DFT results

PBEsol on r2SCAN geometries run on HfB2 in P6/mmm, Ti migration by the vacancy mechanism, on Hf's site, paired with a vacancy of Hf (remark: not checked against measurements; may not be converged with the cell's size) finished: solute–vacancy binding energy (positive = attractive) = 0.00 eV
RPBE on r2SCAN geometries run on ScAl in Pm-3m, Sn migration by the vacancy mechanism, on Al's site, paired with a vacancy of Al (remark: not checked against measurements) finished: solute–vacancy binding energy (positive = attractive) = 0.16 eV